- La on Si's site with added H near the interface of nitrided SiO2 on the polar faces of 4H-SiC, 2.9 Å into the 4H-SiC from interface 1, the Si face, (0001), of 4H-SiC against nitrided SiO2: HISS (remark: one site in one model; a broken-symmetry spin state; not checked against measurements) E_t − E_v (+2/+1), 4H-SiC 0.32 eV